Simulation summary

AlNi6Si [No. 123]
functional: r²SCAN
lowest optical phonon at the zone centre (negative if imaginary): 154.7 cm⁻¹

AlInTeS5 [P1]
functional: PET-MAD-S 1.6 (machine-learned potential)
remark: doubtful: this method may have relaxed the cell to another structure than the given one; without LO-TO splitting
highest zone-center phonon frequency: 483 cm-1

TaW2C2 [C2/m]
functional: GGA-PBEsol
calculated band gap: 0.00 eV

Cd2Zn5STe6 [R3m]
functional: GGA-PBEsol
lattice constant a: 4.299 Å
lattice constant c: 74.27 Å
density: 5.654 g/cm³
mean distance to the nearest neighbour: 2.599 Å

HfO4Ti [No. 11]
functional: LDA
calculated smallest direct gap: 2.862 eV

BeCdSeTe [Pmm2], +1.5% biaxial strain in the (100) plane, other dimensions held
functional: HSE
lowest optical phonon at the zone centre (negative if imaginary): 69.42 cm⁻¹

LaLiSe4Sr2 [No. 10]
functional: HSE
remark: without LO-TO splitting
highest zone-center phonon frequency: 204 cm-1

GeP4Pb2Sn [No. 82]
functional: PET-MAD-S 1.6 (machine-learned potential)
volume: 26.0 Å³/atom

AlCoNbNi [No. 216], at 4.5 GPa
functional: r²SCAN
lowest optical phonon at the zone centre (negative if imaginary): 185.1 cm⁻¹

CuLaMgZn [No. 44]
functional: AM05
density of states within about 0.4 eV of the Fermi level: 0.547 states/eV per atom

Li2NbO6Sb [No. 148], in the Li2NbBiO6 lattice
functional: r2SCANh
calculated band gap: 3.89 eV

AuCa2Mg [No. 123], in the Ca2AuAg lattice
functional: r²SCAN
resistivity times mean free path, ρλ (in the basal plane): 11.59 10⁻¹⁶ Ω m²
resistivity times mean free path, ρλ (along c): 11.15 10⁻¹⁶ Ω m²